{"formula": "Rb5TaCu2P4", "sg": "No. 14", "xc": "DFT (r2SCAN)", "average volume per atom [Å^3/atom]": 30}
{"formula": "CsNaSn2O3", "sg": "No. 155", "xc": "r²SCAN+rVV10", "electron band mass [m₀]": 0.53}
{"formula": "gasparite-(La) (LaAsO4)", "xc": "DFT (r2SCAN)", "static dielectric constant ε0": 13}
{"formula": "Sr4NiPdCu2", "sg": "No. 25", "xc": "DFT (r2SCAN)", "mass density [g/cm^3]": 4.88, "E_hull (compound itself excluded from the hull) [meV atom⁻¹]": 49, "atomisation energy per atom [eV atom⁻¹]": 3.13, "electronic DOS g(EF) [per eV per atom]": 0.48}
{"formula": "Hf3GeO8", "sg": "No. 3", "xc": "DFT (r2SCAN)", "ε_elec from r2SCAN": 4.41}
{"formula": "Cd2ZnTe3", "sg": "No. 36", "xc": "r²SCAN+rVV10", "mass density [g/cm^3]": 5.77, "E_hull (compound itself excluded from the hull) [meV atom⁻¹]": 5, "atomisation energy per atom [eV atom⁻¹]": 2.49}
{"formula": "NaSrP", "sg": "No. 62", "xc": "DFT (r2SCAN)", "average volume per atom [Å^3/atom]": 25}
{"formula": "ordered LiBa0.5Sr0.5Sb", "sg": "No. 194", "xc": "DFT (r2SCAN)", "ε_elec from r2SCAN": 8.60}